Computed values

| Formula | Symmetry | System | Method | Remark | Result |
|---|---|---|---|---|---|
| BN | F-43m | Ca migration by the interstitial mechanism, zinc-blende, charge +2 | r2SCAN | In r2SCAN a form with the displaced host atom further from the guest, or the host further rearranged, lies up to 0.3 eV below the lowest compact form | migration barrier in all three dimensions 2.24 eV |
| GaNbO4 | C2/m, #12 | oxygen vacancy hopping, ion charge: -2, path: the easiest | r2SCAN on a learned potential's paths | - | Em 0.77 eV |
| hP12-WB2 | - | boron vacancy hopping, path: the easiest | r2SCAN on a learned potential's paths | - | Em 1.25 eV |
| hexagonal La2O3 | - | interstitial fluorine (F_i) diffusion, 1- charge state | RPA+ on HSE06's orbitals | this method missed its lab check | hopping barrier within the (0 0 1) plane 1.42 eV |
| WS2 | - | Cl migration by the vacancy mechanism, bulk 2H, on S's site, paired with a vacancy of S, charge +1 | r2SCAN | At the highest saddle the closed shell isn't the lowest electronic state; this method missed its lab check | energy barrier E_mig for migration at least along [1 0 0] 3.24 eV |
| wurtzite ZnO | - | interstitial carbon (C_i) diffusion, 4+ charge state | RPA+ on r2SCAN's orbitals | this method missed its lab check | hopping barrier within the (0 0 1) plane 1.49 eV |
| θ-Al2O3 | - | silicon–vacancy pair moving on the aluminum sublattice, 2- charge state | RPA+ on r2SCAN's orbitals | this method missed its lab check | migration energy barrier in the [0 1 0] direction 3.44 eV |
| zinc-blende GaAs | - | interstitial silicon (Si_i) diffusion, 2+ charge state | r2SCAN | - | migration barrier in all three dimensions 1.01 eV |
| diamond-cubic Si | - | interstitial chromium (Cr_i) diffusion, 1+ charge state, unpaired electrons: 5 | r2SCAN | - | migration barrier in all three dimensions 0.79 eV |
| Y2O3 | Ia-3 | Hf migration by the interstitial mechanism, bixbyite, charge +4 | HSE06 | r2SCAN's barrier changed by -0.49 eV from the smaller supercell to the larger, so it may not be converged in the cell's size; In r2SCAN a form with the displaced host atom further from the guest, or the host further rearranged, lies up to 0.4 eV below the lowest compact form | migration barrier in all three dimensions 1.65 eV |
| 4H-SiC | - | bismuth–vacancy pair moving on the silicon sublattice, 2- charge state, unpaired electrons: 1 | HSE06 | - | barrier to migration along the (0 0 1) plane 3.43 eV; maximum E_saddle among steps that move the dopant 1.87 eV |
| K2AuSb | Cmcm, #63 | interstitial potassium (K_i) diffusion, ion charge: 1, path: the easiest | HSE06 on a learned potential's paths | - | Em 0.04 eV |
| Sc3AsS2 | P-3m1, #164 | sulfur vacancy hopping, path: the easiest | r2SCAN on a learned potential's paths | - | Em 2.70 eV |
| β-Si3N4 | - | interstitial platinum (Pt_i) diffusion, neutral charge state | HSE06 | - | energy barrier for migration along [0 0 1] 0.48 eV |
| rhombohedral LaAlO3 | R-3c, #167 | oxygen vacancy hopping, ion charge: -2, path: the easiest | r2SCAN on a learned potential's paths | - | Em 0.60 eV |
| zinc-blende GaP | - | interstitial silicon (Si_i) diffusion, neutral charge state | HSE06 | - | migration energy for three-dimensional diffusion 0.94 eV |